- La3B2N4 (Immm): r2SCAN+rVV10 transport spin polarization (negative if minority spins dominate) 0.0 %, RMS Fermi velocity vF,rms 5.32 10⁵ m/s, ωp,min over all directions 1.85 eV, ρλ 44.5 10⁻¹⁶ Ω m², product of bulk resistivity and mean free path along the most favourable axis 32.6 10⁻¹⁶ Ω m², ρλ along the worst axis 75.5 10⁻¹⁶ Ω m²
- RaZr4S8 (R-3m): r²SCAN transport spin polarization (negative if minority spins dominate) 0.0 %, ωp,min over all directions 0.55 eV, plasma frequency maximized over polarization directions 3.12 eV, ρλ 32.7 10⁻¹⁶ Ω m², product of bulk resistivity and mean free path along the most favourable axis 22.2 10⁻¹⁶ Ω m², ρλ along the worst axis 563.2 10⁻¹⁶ Ω m²
- intermetallic Li5Ir2PdPt2 (Amm2): r2SCAN+rVV10 transport spin polarization (negative if minority spins dominate) 0.0 %, RMS Fermi velocity vF,rms 5.86 10⁵ m/s, ωp,min over all directions 0.97 eV, ρλ 13.1 10⁻¹⁶ Ω m², product of bulk resistivity and mean free path along the most favourable axis 8.2 10⁻¹⁶ Ω m², ρλ along the worst axis 196.1 10⁻¹⁶ Ω m²
- intermetallic Na2Bi5 (P4/mbm): r2SCAN+rVV10 transport spin polarization (negative if minority spins dominate) 0.0 %, RMS Fermi velocity vF,rms 12.17 10⁵ m/s, ωp,min over all directions 6.25 eV, ρλ 11.7 10⁻¹⁶ Ω m², product of bulk resistivity and mean free path along the most favourable axis 8.2 10⁻¹⁶ Ω m², ρλ along the worst axis 14.9 10⁻¹⁶ Ω m²
- Sc5MgCoRu (Cm): r²SCAN transport spin polarization (negative if minority spins dominate) -7 %, ωp,min over all directions 1.35 eV, plasma frequency maximized over polarization directions 1.65 eV, ρλ 36.8 10⁻¹⁶ Ω m², product of bulk resistivity and mean free path along the most favourable axis 30.4 10⁻¹⁶ Ω m², ρλ along the worst axis 43.3 10⁻¹⁶ Ω m²
- Li2LaTa2O7 (lithium lanthanum tantalum oxide) (I4/mmm): r²SCAN transport spin polarization (negative if minority spins dominate) 0.0 %, ωp,min over all directions 0.13 eV, plasma frequency maximized over polarization directions 3.18 eV, ρλ 39.5 10⁻¹⁶ Ω m², product of bulk resistivity and mean free path along the most favourable axis 26.3 10⁻¹⁶ Ω m², RMS Fermi velocity vF,rms 5.39 10⁵ m/s
- intermetallic LiCaPb (P-6m2): r²SCAN transport spin polarization (negative if minority spins dominate) 0.0 %
- ThIr2PtB2 (thorium iridium platinum boride) (Cmmm): r2SCAN+rVV10 transport spin polarization (negative if minority spins dominate) 0.0 %, RMS Fermi velocity vF,rms 7.42 10⁵ m/s, ωp,min over all directions 3.41 eV, ρλ 12.4 10⁻¹⁶ Ω m², product of bulk resistivity and mean free path along the most favourable axis 5.7 10⁻¹⁶ Ω m², ρλ along the worst axis 30.3 10⁻¹⁶ Ω m²
- B2 AuSc: r²SCAN transport spin polarization (negative if minority spins dominate) 0.0 %, ωp,min over all directions 5.90 eV, plasma frequency maximized over polarization directions 5.90 eV, ρλ 9.7 10⁻¹⁶ Ω m², product of bulk resistivity and mean free path along the most favourable axis 9.7 10⁻¹⁶ Ω m², ρλ along the worst axis 9.7 10⁻¹⁶ Ω m²
- LaCoC (P42/mmc): r2SCAN+rVV10 transport spin polarization (negative if minority spins dominate) 0.0 %, RMS Fermi velocity vF,rms 1.73 10⁵ m/s, ωp,min over all directions 1.19 eV, ρλ 44.2 10⁻¹⁶ Ω m², product of bulk resistivity and mean free path along the most favourable axis 24.7 10⁻¹⁶ Ω m², ρλ along the worst axis 73.0 10⁻¹⁶ Ω m²
- Ir4CdB3 (iridium cadmium boride) (Pmmm): r²SCAN transport spin polarization (negative if minority spins dominate) 0.0 %, ωp,min over all directions 3.23 eV, plasma frequency maximized over polarization directions 6.34 eV, ρλ 13.1 10⁻¹⁶ Ω m², product of bulk resistivity and mean free path along the most favourable axis 9.1 10⁻¹⁶ Ω m², ρλ along the worst axis 36.2 10⁻¹⁶ Ω m²
- intermetallic PtBe (Pm-3m): r2SCAN+rVV10 transport spin polarization (negative if minority spins dominate) 0.0 %, RMS Fermi velocity vF,rms 6.90 10⁵ m/s, ωp,min over all directions 6.87 eV, ρλ 10.4 10⁻¹⁶ Ω m², product of bulk resistivity and mean free path along the most favourable axis 10.4 10⁻¹⁶ Ω m², ρλ along the worst axis 10.4 10⁻¹⁶ Ω m²
- ScRhGe (scandium rhodium germanide) (P-62m): r²SCAN transport spin polarization (negative if minority spins dominate) 0.0 %, ωp,min over all directions 1.57 eV, plasma frequency maximized over polarization directions 6.73 eV, ρλ 17.9 10⁻¹⁶ Ω m², product of bulk resistivity and mean free path along the most favourable axis 6.9 10⁻¹⁶ Ω m², ρλ along the worst axis 88.2 10⁻¹⁶ Ω m²
- antiperovskite PtMn3N: r²SCAN transport spin polarization (negative if minority spins dominate) 0.0 %, ωp,min over all directions 2.40 eV, plasma frequency maximized over polarization directions 2.40 eV, ρλ 27.7 10⁻¹⁶ Ω m², product of bulk resistivity and mean free path along the most favourable axis 27.7 10⁻¹⁶ Ω m², ρλ along the worst axis 27.7 10⁻¹⁶ Ω m²
- TaScCN (P4/nmm): r2SCAN+rVV10 transport spin polarization (negative if minority spins dominate) 0.0 %, RMS Fermi velocity vF,rms 8.12 10⁵ m/s, ωp,min over all directions 1.15 eV, ρλ 17.2 10⁻¹⁶ Ω m², product of bulk resistivity and mean free path along the most favourable axis 11.8 10⁻¹⁶ Ω m², ρλ along the worst axis 218.1 10⁻¹⁶ Ω m²
- NiSb2 (nickel antimonide) (Pa-3): r²SCAN transport spin polarization (negative if minority spins dominate) 0.0 %